Simulation summary

formula	symmetry	method	Bader volume averaged over Ca sites [Å³]	Bader volume averaged over O sites [Å³]	Bader volume averaged over H sites [Å³]	Bader volume averaged over Br sites [Å³]	Bader volume averaged over Cl sites [Å³]
Ca2(OH)2BrCl	P3m1, trigonal	DFT (r2SCAN)	12.9	18.0	2.4	35.3	30.9